DFT results

7.6×10²⁰ cm⁻³ As-doped SiC (polytype 3C, F-43m, C-site dopant fraction 1.56%), periodically repeated neutral impurity with -43m point symmetry, at the pure host's r2SCAN lattice constants by r²SCAN (remark: not checked against measurements) => mean As nearest-neighbour bond length 2.190 Å, shift of As away from its nominal lattice site 0.00 Å, average nearest-neighbor distance of the replaced atom in the undoped crystal 1.887 Å